DFT results

Task: estimate the rev-vdW-DF2 on r2SCAN+rVV10 geometries result for the reaction Si-O + H2 → Si-H + H-O of one molecule with one Si-O bond in vitreous ZrSiO4 (one typical bond, r(Si–O) = 1.67 Å, CN(attacked Si) = 4 O, CN(leaving O) = 1 Si + 2 Zr, θ at O = 126°, 129° relative to the bond) (remark: the same calculation in r2SCAN+rVV10 missed its lab check on reaction energies; a learned potential made the glass; the search is unsure in glasses with a metal).
Answer: net reaction energy E_rxn (reference: molecule in vacuum and empty glass matrix, negative values favorable) 1.95 eV

Task: estimate the RPBE//rev-vdW-DF2 result for splitting of an adsorbed CF species into atomic C and atomic F, both adsorbed on Pt(111) (remark: not checked against measurements).
Answer: reaction energy with each species adsorbed separately 1.23 eV